{"formula": "LaF3(0001)", "case": "ligand transfer F* + MoO2Cl2 → Cl* + MoO2FCl, which hands Cl to a top La atom (originally bonded to 9 F), 1.33 nm² cell", "xc": "RPBE//r2SCAN+rVV10", "remark": "r2SCAN+rVV10 missed its lab check on barriers; a higher saddle may lie on the way; a lower path may exist", "activation barrier (from the adsorbed state) [eV]": 0.27, "transition-state energy (relative to the separated reactants) [eV]": 0.35}